DFT results

## TiCaH5 (Imma, no. 74)
HISS results
magnetic moment: 0.1 Bohr magnetons per atom

## Fe3Al3Si (R-3m)
HSE06 results
enthalpy of formation: 0.2 eV atom⁻¹

## NiAu2 (C2/m), at 8 GPa
HSE06 results
calculated bandgap: 0.0 eV

## NbF5 (P4/n)
r2SCAN+D3(BJ) results
remark: doubtful
electron effective mass: 3.00 mₑ

## Ni5CoFeMn (Amm2, no. 38)
HSE06 results
atomic volume: 12 Å3/atom

## PdZn3Au10W2 (Amm2, no. 38), (001) plane strained biaxially by -0.5%
r2SCAN results
atomic volume: 16 Å3/atom

## Sc2Nb2Fe2SiGe3 (Cm), +1.5% biaxial strain in the (100) plane
r2SCAN+SOC results
DOS within ~0.2 eV of EF: 0.659 states/eV per atom

## BeHg2Te3 (P-3m1, no. 164)
r2SCAN results
enthalpy of formation: 0.0 eV atom⁻¹

## C3H6N10O3 (P1, no. 1), at 2 gigapascals
r2SCAN+D3(BJ) results
hole effective mass (harmonic mean over directions): 1.783 mₑ

## AgTlSiSe4 (I-4)
PET-OMAD-S (machine-learned potential) results
lowest q = 0 optical phonon frequency ν_opt (minus sign if imaginary): 46.46 cm^-1

## PtSnTi2S8 (P3m1, no. 156)
LDA results
remark: doubtful: it includes the strain energy of another functional's geometry
enthalpy of formation: -1.0 eV atom⁻¹

## C14H10N4S4 (C2/m, no. 12)
HSE06+D3(BJ) results
remark: doubtful: it includes the strain energy of another functional's geometry
enthalpy of formation: 0.1 eV atom⁻¹

## ZnNi2Co (P4/mmm, no. 123)
LDA results
elastic constant C12: 198.0 GPa
elastic constant C13: 192.4 GPa
elastic constant C33: 286.5 GPa
elastic constant C44: 113.7 GPa
maximum local spin moment: 1.353 μ_B
magnetocrystalline anisotropy energy (positive for an easy axis): -0.009 meV atom⁻¹

## Sn3AgCo3 (Cm, no. 8)
PBEsol results
crystallographic density Dx: 9.205 g/cm^3
mean distance to the closest neighbouring atom: 2.498 Å
lattice parameter along the a axis: 11.88 Å
b-axis length: 4.048 Å
unit-cell parameter c: 5.093 Å
angle between the a and c axes of the conventional cell: 109.3 deg

## Fe3MnCo2Ni6 (Pm)
PET-OMat-S (machine-learned potential) results
enthalpy of formation: 0.0 eV atom⁻¹

## Ta2Re2STe7 (P3m1)
LDA results
DOS within ~0.4 eV of EF: 0.766 states/eV per atom
maximum local spin moment: 0.000 μ_B

## Al4Ru2TaTi (P4mm, no. 99)
r2SCAN results
atomic volume: 16 Å3/atom

## In2SnGeGa2Se6 (Amm2, no. 38), (001) plane strained biaxially by +0.75%
r2SCAN results
d_max from In to its first coordination shell: 3.110 Å
ε⊥ (normal to the (001) plane): -1.045 %

## V2TiReS8 (Pm)
LDA results
remark: doubtful: it includes the strain energy of another functional's geometry
relative energy vs. the Pmm2 ordering with 57% heteroatomic pairs: -3.330 meV atom⁻¹

## AlGaCo2Ir2Hf2 (P-4m2, no. 115)
PBEsol results
crystallographic density Dx: 13.71 g/cm^3
mean distance to the closest neighbouring atom: 2.654 Å
lattice parameter along the a axis: 4.337 Å
unit-cell parameter c: 6.155 Å
average Ga-site bond length (8 nearest neighbors): 2.665 Å

## Fe3PuB2 (P6/mmm, no. 191)
MS-PBEl results
remark: doubtful
atomic volume: 11 Å3/atom

## Ba3CaSn2O9 (P-3m1)
MS2 results
DOS within ~0.4 eV of EF: 0.797 states/eV per atom

## ZrBi2BaO6 (R3, no. 146)
HSE06 results
crystallographic density Dx: 7.446 g/cm^3
mean distance to the closest neighbouring atom: 2.183 Å
lattice parameter along the a axis: 6.101 Å
unit-cell parameter c: 15.41 Å
average Ba-site bond length (6 nearest neighbors): 2.683 Å

## Sc5AsSe4 (Immm)
HSE03 results
atomic volume: 20 Å3/atom